Simulation summary

HSE run on Ba2CsNbO9Th2 (P-3m1, #164) finished: ΔEf = -3.12 eV per atom